DFT results

cubic PbHfO3 (Pm-3m) / r²SCAN+SOC / shear modulus (Hill average): 95.76 GPa / Young's modulus (Hill average): 245.0 GPa / elastic constant C11: 360.6 GPa / elastic constant C12: 97.04 GPa / elastic constant C44: 77.18 GPa
GeSi (P63/mmc, no. 194) / PET-MAD-S 1.6 (machine-learned potential) / bulk modulus: 84 GPa
Al3Ga5S2Se6 (P3m1, no. 156), biaxial ε_∥ = +1%, (0001) plane / SevenNet-0+D3(BJ) (machine-learned potential) / energy relative to the unstrained cell: 1.397 meV/atom / mean in-plane stress, positive in tension: 0.911 GPa
C2GeSi5 (R3m, no. 160), biaxial ε_∥ = +1%, (0001) plane / PET-OMat-S (machine-learned potential) / energy relative to the unstrained cell: 1.353 meV/atom / mean in-plane stress, positive in tension: 1.466 GPa
TiNiCd (P-62m) / GGA-PBEsol / calculated band gap: 0.00 eV
CdO6Zn5 (P3m1, no. 156) / DFT-LDA / calculated band gap: 0.21 eV
Be (P63/mmc), +0.8% biaxial strain in the (0001) plane / GGA-PBEsol (remark: without LO-TO splitting) / highest zone-center phonon: 699 cm-1
O4SiTi (R-3m, no. 166), P = 8 GPa / GGA-PBE / lattice constant a: 5.315 Å / lattice constant c: 28.37 Å / density: 2.009 g/cm³ / mean distance to the nearest neighbour: 1.666 Å / shortest distance from Ti to its first shell of neighbours: 1.750 Å / longest distance from Ti to its first shell of neighbours: 1.794 Å
HfSSe, two-dimensional crystal / HSE03 / calculated band gap: 1.44 eV
L11 PtCu (R-3m) / GGA-PBE / density of states within about 0.2 eV of the Fermi level: 0.437 states/eV per atom / mean Fermi velocity: 7.269 10⁵ m/s
HfO4Ti (P21/c, no. 14), uniaxially strained by +2% along [100] / r²SCANh / calculated smallest direct gap: 3.456 eV
AsAuCa (P63/mmc, no. 194), +2% biaxial strain in (10-10), no Poisson relaxation / GGA-PBEsol / mean distance to the nearest neighbour: 2.774 Å / shortest distance from Au to its first shell of neighbours: 2.554 Å / longest distance from Au to its first shell of neighbours: 2.560 Å
AlIn2P3 (P3m1, no. 156), uniaxially strained by -1.6% along [0001] / GGA-PBE / hole mass (harmonic mean over directions): 0.203 m_e / energy relative to the unstrained cell: 2.402 meV/atom / uniaxial stress, positive in tension: -1.858 GPa
PtReTe4 (P2/m, no. 10) / rev-vdW-DF2 / density: 9.680 g/cm³ / mean distance to the nearest neighbour: 2.691 Å / lattice constant a: 5.654 Å / lattice constant b: 3.851 Å / lattice constant c: 7.028 Å / β of the conventional cell: 91.64 °
O8Si3Sn (P-4, no. 81) / MACE-MPA-0 (machine-learned potential) / volume: 17.0 Å³/atom
AsCe2N (P3m1, no. 156) / SevenNet-l3i5 (machine-learned potential) / formation energy: -1.03 eV/atom
Ge2Pd2Th (I4/mmm, no. 139) / SevenNet-0 (machine-learned potential) / formation energy: -0.82 eV/atom
Al2PSb (R3m, no. 160), biaxial ε_∥ = +1%, (0001) plane / MACE-MPA-0 (machine-learned potential) / volume: 25.1 Å³/atom
SSeSn (Cm, no. 8) / GGA-PBEsol / volume: 24.8 Å³/atom
MoN2Zr (P3m1, no. 156), shear strain of +2.25% between the [0001] and [1-100] directions / PET-OMAD-S (machine-learned potential) / energy relative to the unstrained cell: 2.920 meV/atom / shear stress: 3.769 GPa
CoNi2RuSi8 (P2/m, no. 10), biaxial ε_∥ = -4.5%, (001) plane / PET-OMat-S (machine-learned potential) / volume: 13.2 Å³/atom
Al2O4Zn spinel (Fd-3m, no. 227) / r²SCAN / calculated smallest direct gap: 4.707 eV
C2HfN3Ti4 (Imm2, no. 44) / GGA-PBE / lattice constant a: 3.087 Å / lattice constant b: 4.340 Å / lattice constant c: 15.41 Å / density: 7.014 g/cm³ / mean distance to the nearest neighbour: 2.144 Å / shortest distance from Ti to its first shell of neighbours: 2.109 Å
In2SeS (R3m), +1.5% biaxial strain in the (0001) plane / optB88-vdW (remark: without LO-TO splitting) / highest zone-center phonon: 247 cm-1